Calculated properties

crystal & space group & method & enthalpy of formation [eV per atom] \\
\hline
O4OsY & P2/c, monoclinic & r2SCAN & -2.3 \\